| Crystal | Space group | Functional | Remark | Result |
|---|---|---|---|---|
| GaAsP2Se6 | #4 | GGA-PBE | - | harmonic mean of the directional hole effective masses 0.642 m0 |
| Ba2GeVS6 | P-3m1 | WC | doubtful: it includes the strain energy of another functional's geometry | enthalpy of formation -1.33 eV atom⁻¹ |